Calculated properties

Calculations on a HfWN2(11-20) slab (space group P-6m2) (5.9 Å film) with PBE yield a surface energy of 2.36 J m-2.
Calculations on a wurtzite HgTe(10-10) slab (8.0 Å film) with PET-MAD-S 1.6 (machine-learned potential) yield a surface energy of 0.16 J m-2.
With PET-OMAD-S (machine-learned potential), we obtain for a chalcopyrite CuAlTe2(1 1 0) slab (8.6 Å film) a surface energy of 0.37 J m-2.
With PBEsol, we obtain for a Ta2NbC3(0 0 1) slab (space group Immm) (9.4 Å film) a surface energy of 3.68 J m-2.
With PET-MAD-S 1.6 (machine-learned potential), we obtain for a Cu3Al(0 0 1) slab (space group Pmmn) (9.1 Å film) a surface energy of 1.67 J m-2.
With PET-MAD-S 1.6 (machine-learned potential), we obtain for a LiNiO2(0 0 1) slab (space group I4_1/amd) (6.2 Å film) a surface energy of 1.62 J m-2.
Calculations on a CrNb2CN2(0 0 1) slab (space group Immm) (18.4 Å film) with PBE (remark: doubtful: it includes the strain energy of another functional's geometry) yield a surface energy of 1.66 J m-2.
Calculations on an orthorhombic NiGe(1 0 0) slab (space group Pnma) (5.3 Å film) with PBEsol yield a surface energy of 1.88 J m-2.
Calculations on a t-HfO2(1 0 0) slab (10.8 Å film) with LDA (remark: doubtful: it includes the strain energy of another functional's geometry) yield a surface energy of 1.41 J m-2.
With r2SCAN, we obtain for the (100) surface of tetragonal LaOCl (space group P4/nmm) (6.2 Å film) a surface energy of 0.84 J m-2.
With r2SCAN, we obtain for the (11-20) surface of Zr4C3N (space group R-3m) (6.6 Å film) (remark: doubtful: it includes the strain energy of another functional's geometry) a surface energy of 3.22 J m-2.
Calculations on an InBP2(11-20) slab (space group R3m) (3.7 Å film) with PET-OMat-S (machine-learned potential) yield a surface energy of 0.14 J m-2.
With r2SCAN+D4, we obtain for a K2Au3(1 0 0) slab (space group Immm) (9.7 Å film) (remark: doubtful: it includes the strain energy of another functional's geometry) a surface energy of 0.48 J m-2.
With PBEsol, we obtain for the (10-10) surface of MgCd2O3 (space group P-3m1) (8.4 Å film) a surface energy of 2.19 J m-2.
With PET-OMAD-S (machine-learned potential), we obtain for the (11-20) surface of Cd2SeTe (space group P3m1) (6.8 Å film) a surface energy of 0.26 J m-2.
With rev-vdW-DF2, we obtain for an ordered Sc0.5Al0.5N(0 0 1) slab (space group I4_1/amd) (4.2 Å film) (remark: doubtful: it includes the strain energy of another functional's geometry) a surface energy of 1.57 J m-2.
Calculations on an ordered CdS0.5Se0.5(1 1 0) slab (space group P4/mmm) (8.2 Å film) with LDA yield a surface energy of 0.43 J m-2.
With r2SCAN+SOC, we obtain for a HfZrTiN3(0 1 0) slab (space group Imm2) (6.7 Å film) (remark: doubtful: it includes the strain energy of another functional's geometry) a surface energy of 1.55 J m-2.
With PBEsol+D3(BJ), we obtain for an AlN(10-10) slab (5.4 Å film) (remark: doubtful: it includes the strain energy of another functional's geometry) a surface energy of 2.80 J m-2.
Calculations on an ordered Mg0.5Zn0.5O(11-20) slab (space group R-3m) (4.6 Å film) with LDA (remark: doubtful: it includes the strain energy of another functional's geometry) yield a surface energy of 2.19 J m-2.
Calculations on the (11-20) surface of In3NPAs (space group P3m1) (8.0 Å film) with PBEsol yield a surface energy of 0.43 J m-2.
Calculations on a rock salt ZrN(0 0 1) slab (space group Fm-3m) (11.4 Å film) with r2SCAN (remark: doubtful: it includes the strain energy of another functional's geometry) yield a surface energy of 1.50 J m-2.
With PBE+D3(BJ), we obtain for a CuO(1 0 1) slab (space group P4_2/mmc) (7.7 Å film) (remark: doubtful: it includes the strain energy of another functional's geometry) a surface energy of 0.98 J m-2.
Calculations on the (111) surface of CuAl3 (space group Pm-3m) (6.8 Å film) with EAM (force field) yield a surface energy of 1.09 J m-2.